Computed values

DFT-PBEsol gives a neutral N vacancy (site 2 of 2) in Hf5CN4 in Immm (30-atom cell) a density of states within about 0.4 eV of the Fermi energy of 0.280 states/eV per atom.